crystal & space group & system & functional & lowest optical phonon frequency at Γ (imaginary shown as negative) [cm-1] \\
\hline
SrLaNi2N2 & P-4m2 & - & r²SCAN & 101.8 \\
Y2CrN & R-3m & +3% biaxial strain in the (0001) plane & PBEsol & 109.9 \\